CuF₃ (P6₃22), neutral oxygen interstitial defect, 24-atom cell | DFT-LDA (remark: doubtful: the cells may be in different spin or electronic states, so their differences needn't come from the stated change) | net spin magnetization integrated over the cell: 0.000 μ_B
Cu₂Se₂SiTe₂Zn (C2), indium-for-zinc substitution, 25% In | r2SCAN+rVV10 (remark: doubtful) | net spin magnetization integrated over the cell: 0.333 μ_B | largest atomic spin magnetic moment: 0.068 μ_B
HNSr₂ (R-3m), neutral copper interstitial defect, 28-atom cell | r2SCAN+rVV10 | net spin magnetization integrated over the cell: 1 μ_B | largest atomic spin magnetic moment: 0.100 μ_B
CoC₆N₆H₃ (P-31m), neutral lithium interstitial defect, 32-atom cell | DFT-LDA | net spin magnetization integrated over the cell: 1 μ_B | largest atomic spin magnetic moment: 0.707 μ_B
K₂PbSeTe (P-1), gold-for-lead substitution, 1 in 6 | DFT-LDA | net spin magnetization integrated over the cell: 0.994 μ_B | largest atomic spin magnetic moment: 0.145 μ_B
Ca₉O₂Sn₃ (P-3m1), neutral tin vacancy defect (site 2 of 2), 28-atom cell | r2SCAN+D3(BJ)-ATM | net spin magnetization integrated over the cell: 2 μ_B | largest atomic spin magnetic moment: 0.071 μ_B
Ga₂S₂Te (I4₁md), tantalum-for-gallium substitution, 1 in 16 | MS-B86bl | net spin magnetization integrated over the cell: 2 μ_B | largest atomic spin magnetic moment: 1.144 μ_B
Cd₃S₃TeZn (P3m1), manganese-for-zinc substitution, 1 in 4 | DFT (PBEsol) (remark: doubtful: the moment doesn't fit the electron count, so bands are partly filled on this k-mesh) | net spin magnetization integrated over the cell: 4.899 μ_B | largest atomic spin magnetic moment: 4.217 μ_B
W2MoS6 (P1), Cl substituting for S (site 5 of 6), 1 in 24 | rVV10 | net spin magnetization integrated over the cell: 1 μ_B | largest atomic spin magnetic moment: 0.299 μ_B
B-O₅V₂, rhenium-for-vanadium substitution, 1 in 8 | SCAN+rVV10 | net spin magnetization integrated over the cell: 2 μ_B | largest atomic spin magnetic moment: 0.794 μ_B
MoSSe (P3m1), bismuth-for-selenium substitution (site 3 of 3), 1 in 12 | MS0 (remark: doubtful: the moment doesn't fit the electron count, so bands are partly filled on this k-mesh) | net spin magnetization integrated over the cell: 0.875 μ_B | largest atomic spin magnetic moment: 0.134 μ_B
GeO₄Zr (C2/c), silver-for-zirconium substitution, 1 in 4 | MS2 | net spin magnetization integrated over the cell: 1 μ_B | largest atomic spin magnetic moment: 0.324 μ_B